1. layered MnLi₂O₃ in C2/m, calculated at 600 K: r2SCAN+U frequency below which heat is carried in 100 nm grains (50%) 136 cm-1, frequency below which heat is carried in 100 nm grains (90%) 481 cm-1